Compound & System & Functional & Remark & z$_{max}$(molecules) − z$_{max}$(uncoated surface), excluding H atoms [Å] \\
\hline
4H-SiC (0001) bearing a single OH on each uppermost Si atom & ordered monolayer of the aminosilane C15H35NOSi (O-H* + R-SiMe2(NMe2) → O-SiMe2R* + HNMe2, R = 11-hydroxyundecyl), surface density 2.44 molecules per nm², 1 in each cell & rev-vdW-DF2 & this kind of calculation missed its lab check; on the hexagonally stacked one of this polytype's two terraces & 9.5 \\
bare rutile TiO2(110) & ordered monolayer of the alcohol C18H38O (R-OH → RO* + H*, R = octadecyl, H* on a surface anion), 5.23 molecules per nm², 2 per cell & rev-vdW-DF2 & this kind of calculation missed its lab check; sensitive to the slab's thickness; not every molecule is bonded to the surface; protons moved, so the layer isn't quite the equation's product & 23.0 \\
bare Ru(0001) substrate & ordered monolayer of C6H6O (R-OH → RO* + ½ H2, R = phenyl), surface density 3.97 molecules per nm², 2 in each cell & rev-vdW-DF2 & this kind of calculation missed its lab check; a ring has leant over, and binds through its carbons & 3.7 \\
clean θ-TaN(0001) (Ta-terminated) & ordered monolayer of the carboxylic acid C5H10O2 (R-COOH → RCOO* + ½ H2, R = butyl), surface density 5.38 molecules per nm², 2 in each cell & rev-vdW-DF2 & this kind of calculation missed its lab check; a carboxylate has bent over, and binds through its carbon too & 6.7 \\